Calculated properties

r²SCAN-D4//ωB97X-D3(BJ) run on gas-phase dissociative electron attachment e⁻ + InMe(OSiH3) → In(OSiH3) + CH3⁻ (remark: not checked against measurements) finished: thermochemical threshold energy at 0 K = 0.66 eV
r²SCAN-D4//ωB97X-D3(BJ) run on gas-phase dissociative electron attachment e⁻ + SnCl2(NHMe2) → SnCl(NHMe2) + Cl⁻ (remark: not checked against measurements) finished: thermochemical threshold energy at 0 K = 0.62 eV
CCSD(T)//ωB97X-D3(BJ) run on the gas-phase dissociative electron attachment e⁻ + ReCl2 → ReCl + Cl⁻ (remark: not checked against measurements; a ground state's spin is unsure) finished: thermochemical threshold energy at 0 K = 0.89 eV
CCSD(T)//ωB97X-D3(BJ) run on the gas-phase dissociative electron attachment e⁻ + PHBr → PH⁻ + Br (remark: not checked against measurements) finished: thermochemical threshold energy at 0 K = 1.67 eV